formula & space group & system & theory & remark & result \\
\hline
CdCu2SiSe4 & I-42m & - & HISS & - & electron band mass 0.16 m_e \\
Al4P2AsSb & P3m1 & - & LDA & - & heat of formation -0.41 eV atom⁻¹ \\
Li3Hg2In3Te8 & P-4 & - & SevenNet-l3i5 (machine-learned potential) & - & softest optical mode frequency at q = 0 (negative if unstable) 20.40 1/cm \\
Mg₄TiSiO₈ & F-43m & - & PBEsol & doubtful & electron band mass 3.65 m_e \\
LaSeO₃Cl & P2₁/m & - & PBEsol & - & heat of formation -2.06 eV atom⁻¹ \\
ZrVB₄ & Immm & - & HISS & - & volume per atom 8.9 Å3/atom \\
InAl₃PSb₃ & R3m & -3% axial strain along [11-20] at fixed cross-section & r²SCAN & without LO-TO splitting & highest Γ-point phonon frequency 432 1/cm \\
Sc₆InGa₂S₃ & C2/m & - & r2SCAN+rVV10 & - & mean density of states in a window of roughly ±0.4 eV centred on EF 0.414 states/eV per atom \\